DFT results

DFT (PBEsol) gives KBr2Cl (space group R-3m) an elastic constant C11 of 8.33 GPa, an elastic constant C12 of 8.26 GPa, an elastic constant C13 of 8.19 GPa, an elastic constant C33 of 20.99 GPa, an elastic constant C44 of 0.41 GPa and a highest zone-centre vibration of the computed cell of 214.7 cm⁻¹.
DFT (PBEsol) predicts that ScAuSe2 (space group P-3m1) (remark: doubtful: the cell is unstable against strain in DFT) has an elastic constant C11 of 112.0 GPa, an elastic constant C12 of 62.99 GPa, an elastic constant C13 of 70.40 GPa, an elastic constant C33 of 141.0 GPa and an elastic constant C44 of -14.08 GPa.
PET-MAD-S 1.6 (machine-learned potential) gives Al5B2P2N5 (space group R3m) an elastic constant C11 of 191.6 GPa, an elastic constant C12 of 191.1 GPa, an elastic constant C13 of 94.55 GPa, an elastic constant C33 of 407.1 GPa and an elastic constant C44 of 51.99 GPa.
DFT (PBEsol) predicts that Au2Cu3 (space group I4/mmm) (remark: doubtful: the cell is unstable against strain in DFT) has an elastic constant C11 of 160.8 GPa, an elastic constant C12 of 177.2 GPa, an elastic constant C13 of 164.5 GPa, an elastic constant C33 of 195.7 GPa and an elastic constant C44 of 87.52 GPa.
PET-MAD-S 1.6 (machine-learned potential) gives KGaF4 (potassium tetrafluorogallate) (space group P4/mmm) (remark: doubtful: the cell is unstable against strain in DFT) an elastic constant C11 of 170.8 GPa, an elastic constant C12 of 15.75 GPa, an elastic constant C13 of 21.29 GPa, an elastic constant C33 of 106.3 GPa and an elastic constant C44 of -9.74 GPa.
DFT (PBEsol) gives VAg (space group P4/nmm) (remark: doubtful: the cell is unstable against strain in DFT) an elastic constant C11 of 292.9 GPa, an elastic constant C12 of 91.20 GPa, an elastic constant C13 of 114.6 GPa, an elastic constant C33 of 211.1 GPa and an elastic constant C44 of 16.08 GPa.
r2SCAN meta-GGA predicts that LaScCu2O2Te2 (space group P4mm) (remark: doubtful: the cell is unstable against strain in DFT) has an elastic constant C11 of 155.2 GPa, an elastic constant C12 of 43.27 GPa, an elastic constant C13 of 52.23 GPa, an elastic constant C33 of 104.8 GPa and an elastic constant C44 of -32.79 GPa.
SevenNet-l3i5 (machine-learned potential) gives Cu3Zn2Sb (space group P-3m1) an elastic constant C11 of 141.1 GPa, an elastic constant C12 of 107.5 GPa, an elastic constant C13 of 72.66 GPa, an elastic constant C33 of 108.5 GPa and an elastic constant C44 of 4.67 GPa.